First-principles data

Crystal	Space group	System	Theory	Remark	Surface energy [J m-2]
Ni-Cu compound NiCu	P-6m2	(11-20) slab, 7.4 Å thick	DFT (r2SCAN)	doubtful: it includes the strain energy of another functional's geometry	2.14
indium aluminum phosphide In₂AlP₃	I-4m2	(100) slab, 6.1 Å thick	PW91	doubtful: it includes the strain energy of another functional's geometry	0.76